First-principles data

A vacancy of Ga next to interstitial H in wurtzite GaN [P63mc] (charge +1, spin 3/2, about Cs symmetry, nucleus: Ga with 4 N at 1.93 to 1.95 Å, 1.94 Å from the atom with the most spin) was studied in DD-PBE0 on HSE06 geometries (remark: a state with opposed spins is lower; the ground state is unsure), where its quadrupole coupling eQVzz/h of ⁶⁹Ga equals 12.8 MHz and its net spin on the atom (in its Voronoi cell) equals -0.004 electrons.
Within PBEsol on HSE06 geometries, Cr_Ga in beta-Ga2O3 (charge +2, spin 1/2, on the Ga site with 4 O at a mean 1.84 Å, about Cs symmetry, nucleus: Ga with 6 O at 1.90 to 2.14 Å, 3.33 Å from the atom with the most spin) is found to have a quadrupole coupling eQVzz/h of ⁶⁹Ga of -10.4 MHz and a net spin on the atom (in its Voronoi cell) of 0.002 electrons.
A v_Ga-W_In pair in InGaZnO4 [P2/m] (Ga and Zn ordered in rows, charge +2, spin 1, on the In site with 6 O at a mean 2.19 Å, about C1 symmetry, nucleus: Ga with 5 O at 1.86 to 2.17 Å, 4.01 Å from the atom with the most spin) was studied in r2SCAN on HSE06 geometries, where its quadrupole coupling eQVzz/h of ⁶⁹Ga equals -12.1 MHz and its net spin on the atom (in its Voronoi cell) equals -0.011 electrons.